Simulation summary

[DFT-r2SCAN] AlOs₂O₆ (P2₁/m, monoclinic): formation energy = -1.46 eV/atom